* Al7BN8 (space group Cm, #8), interstitial nitrogen: r²SCAN with HSE06 band edges (remark: further charges may be stable) (+3/+2) level relative to the valence band maximum 0.74 eV
* YSc2N3 (space group P-3m1, #164), nitrogen vacancy, on the 1b lattice site at 0, 0, 0.5: DD-RSH-CAM (+3/+2) level relative to the valence band maximum 0.08 eV, (+3/+2) level's depth below the conduction band minimum 0.84 eV
* BiSiSe3 (space group R-3, #148), selenium-site fluorine: HSE (+1/-1) level relative to the valence band maximum 0.59 eV, (+1/-1) level's depth below the conduction band minimum 0.71 eV
* SiB3 (space group Imma, #74), silicon-site nitrogen, 8i site at (0.23, 0.25, 0.56): HSE (remark: further charges may be stable) (0/-1) level relative to the valence band maximum 1.11 eV, (0/-1) level's depth below the conduction band minimum 1.07 eV
* SrAgP (space group P63/mmc), interstitial Ag: HSE (remark: further charges may be stable) (+1/-1) level relative to the valence band maximum 0.26 eV, (+1/-1) level's depth below the conduction band minimum 0.63 eV
* CuZnGaSe3 (space group Cm, #8), gallium vacancy: HSE (remark: further charges may be stable) (-2/-3) level relative to the valence band maximum 1.01 eV, (-2/-3) level's depth below the conduction band minimum 0.19 eV
* Mg8B5N10I (space group Imma, #74), nitrogen-site carbon, Wyckoff 16j, x = 0.14, y = 0.12, z = 0.1: HSE (+1/0) level relative to the valence band maximum 0.51 eV, (+1/0) level's depth below the conduction band minimum 3.43 eV
* beta-Ga2O3, carbon interstitial: r²SCAN with HSE06 band edges (+4/+2) level relative to the valence band maximum 2.13 eV, (+4/+2) level's depth below the conduction band minimum 2.05 eV
* Cu2SiTe3 (space group Cc, #9), interstitial silicon: HSE (+2/+1) level relative to the valence band maximum 0.04 eV, (+2/+1) level's depth below the conduction band minimum 0.84 eV, (+1/0) level relative to the valence band maximum 0.27 eV, (+1/0) level's depth below the conduction band minimum 0.60 eV, (0/-1) level relative to the valence band maximum 0.51 eV, (0/-1) level's depth below the conduction band minimum 0.36 eV
* Ba3HfF10 (space group Cmcm, #63), hafnium-site niobium: r²SCAN with HSE06 band edges (+1/0) level relative to the valence band maximum 5.20 eV, (+1/0) level's depth below the conduction band minimum 3.75 eV, (0/-1) level's depth below the conduction band minimum 1.45 eV
* antifluorite Li2O, lithium-site copper: r²SCAN with HSE06 band edges (+2/+1) level relative to the valence band maximum 0.28 eV, (0/-1) level's depth below the conduction band minimum 0.03 eV
* RuPSe (space group P2_1/c, #14), hydrogen interstitial: DD-RSH-CAM (+1/0) level relative to the valence band maximum 0.47 eV, (+1/0) level's depth below the conduction band minimum 0.16 eV, (0/-1) level relative to the valence band maximum 0.50 eV, (0/-1) level's depth below the conduction band minimum 0.13 eV